Calculated properties

InGa₅P₃As₃ [Pm, no. 6], Sn-for-P substitution (SnP) (site 2 of 3), 1 of 6 replaced by DFT (PBEsol) => energy of substitution 1.7 eV
Ge₄BiSb₃Se₁₀ [Pm, no. 6] by PET-OMat-S (machine-learned potential) => average volume per atom 28 A^3/atom
trirutile MgTa₂O₆ (001), 9.3-Å-thick slab by HSE06@PBE => electron affinity (EA) 4.3 eV
Ti₂Ag (001) [I4/mmm, no. 139], 17.8-Å-thick slab by DFT-LDA => average nearest-neighbour interatomic distance 2.784 Å, distance between the top and bottom atomic planes of the slab 15.74 Å, minimum distance between any two atoms 2.742 Å
TiNiGeSi [Pmn2₁, no. 31] by MACE-MPA-0 (machine-learned potential) => Voigt–Reuss–Hill shear modulus 42.75 GPa, polycrystalline Young's modulus (Hill) 116.4 GPa
InAlN₂ [P3m1, no. 156], neutral Al vacancy (VAl), 36-atom supercell by WC (remark: doubtful: the moment doesn't fit the electron count, so bands are partly filled on this k-mesh) => total magnetization of the cell 2.845 μ_B, maximum local spin moment 0.232 μ_B
Y₃Al₂InN₆ [P3m1, no. 156] by SevenNet-0 (machine-learned potential) => bulk modulus B 117 GPa
Li₃GaAl₂O₆ [C2/m, no. 12], neutral Li-on-Al antisite defect (LiAl), 36-atom simulation cell, with respect to the elemental phases by PBE+D3 (remark: doubtful: it includes the strain energy of another functional's geometry) => defect formation enthalpy ΔHf 6.6 eV